Nb2W2Mo3 (space group C2/m), (001) surface, 14.1 Å film; HSE06; workfunction 3.81 eV
VSiTe (space group P4/nmm), sheet, 1 layer; HSE06+D3(BJ) (remark: doubtful: it includes the strain energy of another functional's geometry); formation energy per atom -0.28 eV/atom
monoclinic IrCo2AlY2 (space group C2/m); PBEsol+DMFT; calculated band gap Eg 0.00 eV
rutile iridium(IV) oxide, Be_Ir, 1 in 8; PBEsol; density of states N(E) averaged over approximately EF ± 0.4 eV 0.432 states/eV per atom
tetragonal ZrPdAs2(101) slab (space group P4/nmm), 14.2 Å film; r2SCAN+SOC; density of states N(E) averaged over approximately EF ± 0.2 eV 0.482 states/eV per atom
Zr5FePt2 (space group Pbam), (100) surface, 7.2 Å film; N12; workfunction 2.80 eV
orthorhombic SnGa2Ca(100) slab (space group Pnma), 10.7 Å film; HSE06 (remark: doubtful: it includes the strain energy of another functional's geometry); E_surf 0.61 J/m^2
orthorhombic Ga3InPd8Sr4 (space group Fmm2); PET-OMat-S (machine-learned potential); polycrystalline shear wave velocity 1.752 km/s; ΘD (elastic) 204.8 K
InCdSbSe, (11-20) thin film, about 9 Å thick (on the ordered crystal's own axes), with Bi for the outermost Sb; HISS+SOC; conduction band minimum below the vacuum level 3.50 eV
In2SnBr2I2 (space group C2/m), (001) surface, 15.0 Å film; r2SCAN; E_surf 0.12 J/m^2
hexagonal SnInTi4C2(11-20) slab (space group P-6m2), 4.7 Å film; r2SCAN+SOC (remark: doubtful: it includes the strain energy of another functional's geometry); E_surf 2.20 J/m^2
TiMnIrZn (space group F-43m), (110) surface, 8.5 Å film; r2SCAN (remark: doubtful); calculated band gap Eg 0.00 eV